Computed values

[r2SCAN meta-GGA] tetragonal In2N (I41/amd), same cell size and shape as Sc2N: lowest ω_opt(Γ) (< 0 if imaginary) = -223.4 cm⁻¹
[EV93] rhombohedral CaMgSe2 (R-3m): harmonic mean of the directional hole effective masses = 0.463 m_e
[ωB97X] MgPbSSe (R3m): calculated band gap Eg = 5.15 eV
[GFN1-xTB (tight binding)] trigonal AlAs2B3P2 (P3m1), -1% (0001) biaxial strain (remark: doubtful: the gap is so narrow that the bands may be crossed or inverted): calculated minimum vertical band gap = 0.080 eV